Computed values

Q: What does RPBE + harmonic transition-state theory on rescaled rev-vdW-DF2 geometries and vibrations give for O in-diffusion at θ-CuAl2(001) (Al termination) (the most weakly bound atom of an adsorbed layer of 9.6 O atoms/nm² (7 per cell), with the others left on the surface, from its most stable site up to 2.15 Å deep to that 2.15 to 5 Å deep) (remark: not checked against measurements; the layer reconstructs the surface, and other reconstructions may be lower; a host atom moved far off its site; a whole plane shifted sideways, so it may depend on the slab's size)?
A: The log₁₀(k/s⁻¹) at 200 °C is 1.3, the log₁₀(k/s⁻¹) at 300 °C is 3.3 and the log₁₀(k/s⁻¹) at 400 °C is 4.8.

Task: estimate the HISS result for a manganese substitutional on lanthanum (Mn_La) in hexagonal La2O3 (net spin 3 μB at charge +1 and 4 μB at charge 0, in a metastable form at charge 0) (remark: one charge is never the lowest (negative U); from an extrapolated curve; such barriers missed their lab check, and real ones can be far lower).
Answer: classical electron capture barrier at charge +1 from the configuration coordinate diagram 0.78 eV

Task: estimate the r2SCAN+rVV10//rev-vdW-DF2 result for the decomposition of adsorbed Mo(NH2)Cl4 to adsorbed MoCl4 and NH2 over the Mo/N-terminated (001) surface of β-Mo2N (remark: this method puts whole depositions too far uphill; may include the slab's own magnetism).
Answer: reaction energy with each species adsorbed separately -0.33 eV

Task: estimate the r2SCAN-D4//ωB97X-D3(BJ) result for dissociative ionization of gaseous VO(OH) into V(OH) + O⁺ + 2 e⁻ by electron impact (remark: not checked against measurements).
Answer: thermochemical reaction threshold ΔE(0 K) 20.11 eV